DFT results

When a neutral native ruthenium interstitial in RuCaB in P4/nmm, no. 129 (pure-element reservoirs, 24-atom supercell) is calculated with DFT (r2SCAN), the E_f is 1.13 eV. We ran r²SCAN+D3(BJ) on a neutral tungsten vacancy (site 3 of 4) in ordered WS₀.₅Se₁.₅ in Pmm2, no. 25 (periodic cell with 24 atoms) (remark: doubtful: the moment doesn't fit the electron count, so bands are partly filled on this k-mesh) and found that its net magnetic moment of the simulation cell (spin only) is 1.749 Bohr magnetons and its largest on-site spin moment is 0.233 Bohr magnetons. We ran DFT (r2SCAN) on BiKSTe in R3m, no. 160 and found that its V/N is 32.0 Å³ per atom. When IrGeSe in P2₁, no. 4 is calculated with DFT (r2SCAN), the minimum interatomic distance is 2.395 Å.